formula	space group	case	functional	result
monoclinic SrCuCrS₃	P2₁/m, No. 11	-	SOGGA	computed ε(lowest unoccupied) − ε(highest occupied) 0.051 eV
cubic MnCo₇	Fm3̄m, No. 225	neutral cobalt vacancy (next to 12 Co), supercell of 32 atoms	r²SCAN	mean density of states in a window of roughly ±0.4 eV centred on EF 0.761 states/eV per atom; spin polarization around the Fermi energy -59.51 %; net spin magnetisation per cell 61.92 Bohr magnetons; highest spin moment of any atom 3.382 Bohr magnetons
BaGaAlTe₄	-	(100) thin film, approximately 8 Å thick, indexed in the unit cell of the ordered structure	r²SCAN	electron affinity 3.72 eV
hexagonal LaYSc₆	P6̄m2, No. 187	-	r²SCAN	formation energy per atom 0.04 eV atom⁻¹
ScPt4Al3	R-3m	(11-20) surface, 10.7 Å film	MACE-MPA-0 (machine-learned potential)	surface energy per unit area 1.24 J m⁻²
monoclinic ordered In₀.₄Al₀.₆Sb	Cm, No. 8	tin dopant on an indium site, substitution level 1/6	TASK	computed largest spacing between adjacent energy levels near the Fermi level 1.083 eV; computed ε(lowest unoccupied) − ε(highest occupied) 0.000 eV
monoclinic Ru₃PtPd₂Si₃	Pm, No. 6	-	OFR2	mean density of states in a window of roughly ±0.4 eV centred on EF 0.692 states/eV per atom
tetragonal AgIn₃As₂Se₂	P4̄m2, No. 115	tin dopant on an arsenic site, substitution level 1/8	rev-vdW-DF2	computed ε(lowest unoccupied) − ε(highest occupied) 0.000 eV